First-principles data

GFN1-xTB (tight binding) run on 3C-SiC (F-43m) finished: energy relative to the P63mc structure = -21.27 meV/atom